Calculated properties

- bare RuAl(110), O atom (bonded to C and Si, and to Al of the surface; one of 2 alike) of intact adsorbed Si(OEt)4, coverage 1.00 per nm²: r2SCAN ΔSCF on r2SCAN+rVV10 geometries (remark: not checked against measurements; at best metastable, as a reacted form is lower) core-level O 1s binding-energy shift (relative to O bonded to C and Si in gaseous Si(OEt)4, after adding the adsorbate-free surface's work function) -1.32 eV, initial-state part of the O 1s shift (relative to O bonded to C and Si in gaseous Si(OEt)4, after adding the adsorbate-free surface's work function) 1.42 eV, final-state (screening) part of the O 1s shift (relative to O bonded to C and Si in gaseous Si(OEt)4, after adding the adsorbate-free surface's work function) -2.74 eV
- Th at the coincidence-lattice interface between Ir(111) and Si-terminated 3C-SiC(111), one impurity atom per 0.77 nm², near-coincidence match of 4:3 surface cells, in-plane rotation 30°, misfit accommodated by straining SiC 1.9% and 1.9%: RPBE (remark: the same calculation in r2SCAN missed its lab check; an idealized interface, with no sites tried inside the SiC; the conductor would break within itself first; includes a transfer of charge that parted faces wouldn't have) Rice-Wang change in the work of separation per solute atom (negative if embrittling) (solute on the SiC fracture surface) 0.34 eV
- amorphous InGaZnO4, 24 In atoms, defect-free, quenched sample 2: r2SCAN with semicore states (remark: such values missed their lab check, which had only other elements; a learned potential made the glass) mean size of the quadrupole coupling C_Q of ¹¹⁵In (over all) 209 MHz, mean size of the quadrupole coupling C_Q of ¹¹⁵In (over the 12 bonded to 5 O) 244 MHz, mean size of the quadrupole coupling C_Q of ¹¹⁵In (over the 12 bonded to 6 O) 174 MHz
- Pca2₁ ZrO2 with 6.25% Ni on cation sites, compensated by vacancies on 3.12% of O sites, no applied stress, Zr30Ni2O62 quasirandom supercell (one configuration), homogeneous reversal via polar-spacer layer interchange: r2SCAN meta-GGA (remark: the same calculation in r2SCAN+rVV10 missed its lab check; real films switch at far lower fields) intrinsic coercive field from the path's steepest slope (forward) 4.6 MV/cm, intrinsic coercive field from the path's steepest slope (backward) 3.9 MV/cm